Q: What does DFT-r2SCAN give for a (11-1)-oriented surface of LaPtAuSn2 in P21/m, monoclinic (remark: perhaps lowered by a distortion)?
A: The surface energy per unit area is 0.97 J m-2.

Q: What does DFT-r2SCAN give for ilmenite-type TiSnO3?
A: The atomic volume is 16.1 Å3/atom.

Task: estimate the DFT-r2SCAN result for Ni3Ir2Pt2 in R-3m.
Answer: calculated density 16.96 g/cc, decomposition energy (negative if stable) 52 meV/atom, cohesive energy 5.68 eV atom⁻¹ and electronic DOS g(EF) 0.71 per eV per atom

Task: estimate the DFT-r2SCAN result for Zr2AlSi2 in Immm, orthorhombic.
Answer: atomic volume 17.2 Å3/atom

Task: estimate the r2SCAN+rVV10 result for a (211)-oriented surface of Fe3Pt in Pm-3n, cubic.
Answer: workfunction 4.40 eV

Task: estimate the RPBE result for a (100)-oriented surface of Eu3GaO in I4/mcm, tetragonal.
Answer: ΔE_N (RPBE) -0.72 eV

Task: estimate the DD-RSH-CAM result for NaNdS2 in R-3m, rhombohedral (remark: 4f levels left out).
Answer: calculated band gap 3.65 eV

Q: What does DFT-r2SCAN give for MnAl in P4/nmm, tetragonal?
A: The bulk modulus B0 is 83 GPa.

Q: What does DFT-r2SCAN give for RbTiO3 in C2/m, monoclinic?
A: The E_form is -2.55 eV atom⁻¹.

Task: estimate the DFT-r2SCAN result for a (101)-oriented surface of TiP2 in Pnma, orthorhombic.
Answer: surface energy per unit area 1.17 J m-2

Q: What does DFT-PBEsol give for Hf8CdAl2PbN5 in P3m1, trigonal?
A: The bulk modulus B0 is 152 GPa.

Task: estimate the DFT-HSE06 result for Ga4GeSb2Se in I-42m, tetragonal.
Answer: calculated min. direct gap 0.72 eV and calculated electronic band gap Eg with SOC included 0.52 eV

Task: estimate the DFT-r2SCAN result for Re4MnIr5 in Pmma.
Answer: magnetization M 0.00 μB per atom

Q: What does r2SCAN+U give for BiFe2O5 in Pbam, orthorhombic?
A: The G-modulus is 64 GPa and the Young's modulus is 161 GPa.

Task: estimate the DFT-r2SCAN result for SnMo2F8 in P-1, triclinic.
Answer: magnetization M 0.00 μB per atom

Q: What does DFT-HSE06 give for Lu2MnRhO6 in P-1?
A: The calculated min. direct gap is 2.37 eV, the calculated density is 9.16 g/cc and the decomposition energy (negative if stable) is 38 meV/atom.

Task: estimate the r2SCAN+rVV10 result for a (011)-oriented surface of LiSbO3 in Pnna, orthorhombic (against: InP) (remark: from the mean of two faces 1.9 eV apart; about 0.9 eV more on a face of like energy).
Answer: IE (semilocal DFT) 7.08 eV and E_vac − E_CBM (semilocal DFT) 3.91 eV

Q: What does r2SCAN+rVV10 give for KNiVS4 in P42/mnm?
A: The bulk modulus B0 is 24 GPa.

Task: estimate the DFT-r2SCAN result for KCu6O8 in Pmmm, orthorhombic.
Answer: bulk modulus B0 67 GPa

Task: estimate the DFT-r2SCAN result for Pa3SbN4 in R-3m, rhombohedral.
Answer: bulk modulus B0 162 GPa

Task: estimate the DFT-r2SCAN result for NaHf2N3 in P63/mmc, hexagonal.
Answer: atomic volume 13.0 Å3/atom

Task: estimate the DFT-PBEsol result for CsInF3 in Fm-3m, cubic.
Answer: magnetization M 0.00 μB per atom

Q: What does the study of a defect (r2SCAN+rVV10, against HSE06's band edges) give for a Cu_{i} center in SrTa2As2O9 in R-3m, rhombohedral?
A: The mid-gap defect formation energy in the most favourable chemical-potential limit is 0.65 eV and the Cu_i formation energy (EF at midgap, elemental Cu reference) is 0.65 eV.

Q: What does r2SCAN+U give for La17Cu6CmO36 in C2/m, monoclinic?
A: The calculated density is 6.66 g/cc and the decomposition energy (negative if stable) is 15 meV/atom.

Task: estimate the DFT-HSE06 result for Tl3NbO4 in Pmn21, orthorhombic.
Answer: calculated min. direct gap 3.51 eV, calculated electronic band gap Eg with SOC included 2.65 eV, calculated density 6.81 g/cc and decomposition energy (negative if stable) 37 meV/atom

Task: estimate the DFT-r2SCAN result for NaLi2Tl3Cu2In2S10 in C2, monoclinic.
Answer: atomic volume 23.4 Å3/atom

Task: estimate the RPBE result for a (100)-oriented surface of B20 FeGe.
Answer: COOH adsorption energy (RPBE) -0.25 eV, HCOO adsorption energy (RPBE) -1.05 eV and E_ads(COOH) − E_ads(HCOO) (RPBE) 0.80 eV

Q: What does r2SCAN+rVV10 give for the (11-20) surface of RaTiO3 in R3m?
A: The surface energy per unit area is 1.24 J m-2.

Q: What does r2SCAN, harmonic give for Zr4N5Te in P-3m1?
A: The min ω_opt(Γ) (r2SCAN, < 0 if imaginary) is 57 cm⁻¹, the r2SCAN maximum zone-center phonon frequency without the nonanalytic correction is 689 cm⁻¹, the softest cell-doubling zone-boundary phonon in r2SCAN (imaginary frequencies given as negative) is 31 cm⁻¹ and the highest r2SCAN phonon frequency is 773 cm⁻¹.

Task: estimate the DFT-r2SCAN result for the (110) surface of Cs2Sn2W3O12 in P213.
Answer: surface energy per unit area 0.27 J m-2

Task: estimate the DFT-HSE06 result for Sc2GeSe4 in Fd-3m, cubic.
Answer: calculated band gap 1.25 eV

Task: estimate the DFT-r2SCAN result for Cu3AuAl in P213, cubic.
Answer: calculated density 10.02 g/cc, decomposition energy (negative if stable) 61 meV/atom, cohesive energy 3.87 eV atom⁻¹ and electronic DOS g(EF) 0.25 per eV per atom